{"formula": "Zr3ZnAl2", "sg": "P4/mmm, No. 123", "xc": "AM05", "DOS within ~0.2 eV of E_F [states/eV per atom]": 0.863}
{"formula": "ZrSn2Se4Te2", "sg": "P3m1", "case": "+1.5% biaxial strain in the (0001) plane, other dimensions held", "xc": "DFT (LDA)", "DOS within ~0.2 eV of E_F [states/eV per atom]": 0.180, "strain-induced change in total energy [meV per atom]": 4.400, "average in-plane stress (tensile positive) [GPa]": 1.730}
{"formula": "Zr2TaSiC4", "sg": "P3m1, No. 156", "case": "+3% biaxial strain in the (11-20) plane", "xc": "rev-vdW-DF2", "DOS within ~0.2 eV of E_F [states/eV per atom]": 0.402}
{"formula": "Ni2B", "sg": "I4/mcm", "case": "at 1.5 GPa", "xc": "DFT (LDA)", "DOS within ~0.2 eV of E_F [states/eV per atom]": 0.604}
{"formula": "TiNiCuAl", "sg": "F-43m, No. 216", "xc": "r2SCAN+rVV10", "DOS within ~0.2 eV of E_F [states/eV per atom]": 0.475, "mean carrier speed at the Fermi energy [10⁵ m/s]": 3.301, "Drude plasma energy ħω_p averaged over directions [eV]": 3.316, "bulk resistivity × MFP, directional mean [10⁻¹⁶ Ω m²]": 16.06}
{"formula": "Ti2FeH2", "sg": "I4/mmm", "xc": "HISS", "DOS within ~0.2 eV of E_F [states/eV per atom]": 0.139, "G_VRH [GPa]": 124.7, "E_Hill [GPa]": 307.8, "single-crystal elastic constant C11 [GPa]": 401.1, "single-crystal elastic constant C12 [GPa]": 64.51, "single-crystal elastic constant C13 [GPa]": 120.4}
{"formula": "ordered Sn0.375Si0.125Ge0.5", "sg": "Cm, No. 8", "case": "+1.5% uniaxial strain along [001]", "xc": "DFT (r2SCAN)", "DOS within ~0.2 eV of E_F [states/eV per atom]": 0.071, "strain-induced change in total energy [meV per atom]": 1.644, "longitudinal stress in uniaxial tension (+) or compression (−) [GPa]": 1.312}
{"formula": "IrAg2CuAl4", "sg": "P3m1, No. 156", "case": "+1.6% uniaxial strain along [11-20]", "xc": "OFR2", "DOS within ~0.2 eV of E_F [states/eV per atom]": 0.238}
{"formula": "ZrTi2TaGe2", "sg": "P4mm, No. 99", "xc": "optPBE-vdW", "DOS within ~0.2 eV of E_F [states/eV per atom]": 0.749}
{"formula": "AlTe", "sg": "Fm-3m", "case": "on the lattice of GaTe", "xc": "OFR2", "DOS within ~0.2 eV of E_F [states/eV per atom]": 0.446, "mean carrier speed at the Fermi energy [10⁵ m/s]": 9.638}
{"formula": "Pd3AgCu2", "sg": "P-3m1, No. 164", "xc": "r2SCAN-L", "DOS within ~0.2 eV of E_F [states/eV per atom]": 0.468}
{"formula": "ordered TaW0.5Mo0.5C2", "sg": "Amm2, No. 38", "xc": "BEEF-vdW", "DOS within ~0.2 eV of E_F [states/eV per atom]": 0.647}
{"formula": "AuAgIn4", "sg": "P4/mmm, No. 123", "xc": "LDA (VWN)", "DOS within ~0.2 eV of E_F [states/eV per atom]": 0.352}
{"formula": "TiMo2Si2C5", "sg": "R3m", "case": "+2% biaxial strain in the (0001) plane, other dimensions held", "xc": "DFT (PBEsol)", "DOS within ~0.2 eV of E_F [states/eV per atom]": 0.421, "strain-induced change in total energy [meV per atom]": 13.32, "average in-plane stress (tensile positive) [GPa]": 8.781}
{"formula": "WRh", "sg": "Pmma", "case": "+2.4% biaxial strain in the (010) plane", "xc": "HISS", "DOS within ~0.2 eV of E_F [states/eV per atom]": 0.597, "mean carrier speed at the Fermi energy [10⁵ m/s]": 6.043, "strain-induced change in total energy [meV per atom]": 35.74, "average in-plane stress (tensile positive) [GPa]": 15.71}
{"formula": "rutile VO2", "sg": "P42/mnm", "case": "-1% uniaxial strain along [110]", "xc": "BEEF-vdW", "DOS within ~0.2 eV of E_F [states/eV per atom]": 0.538, "spin polarization around the Fermi energy [%]": 99.67, "largest single-site spin moment (m_max) [μB]": 1.083, "strain-induced change in total energy [meV per atom]": 1.489, "longitudinal stress in uniaxial tension (+) or compression (−) [GPa]": -4.356}